First-principles data

1. otherwise clean AlN(11-20), reaction C2H5* + H* → C2H6(g) (recombinative desorption) at two bonded surface atoms (Al-C2H5 and N-H), 1.07 nm² cell: transition-state theory on rev-vdW-DF2//r²SCAN+rVV10 (remark: r2SCAN+rVV10 missed its lab check on barriers) log10 of the rate constant of crossing the barrier in s⁻¹ (1100 °C) 7.9, log10 of the rate constant of crossing the barrier in s⁻¹ (1350 °C) 8.7, log10 of the rate constant of crossing the barrier in s⁻¹ (1600 °C) 9.3